Computed values

Q: What does DFT-r2SCAN give for CdCsO4RbZn2 (Cm) (remark: doubtful: the cell and its end members may not have kept one structure)?
A: The energy of mixing from Rb2CdZn2O4 and Cs2CdZn2O4 in the C2/m structure is 4.417 meV/atom.